Calculated properties

[r²SCAN+rVV10 on rev-vdW-DF2 geometries] unmodified iridium (111), ordered monolayer of the thiol C12H26S (R-SH → RS* + ½ H2, R = dodecyl), 1-molecule cell, 5.24 molecules/nm² (remark: not checked against measurements; a thicker slab probably binds a little more strongly): ΔE_rxn per molecule (vs uncoated surface + gas, negative if favourable) = -2.63 eV
[DFT-PBEsol] bcc W(110) / Si-terminated fluorite NiSi2(111) junction, layers listed bottom to top, 15:8 commensurate supercell, up to 2% strain, close-packed directions misaligned by 5° between successive crystals (remark: the same calculation in r2SCAN missed its lab check; an idealized interface): W_a for NiSi2 over W = 3.48 J/m²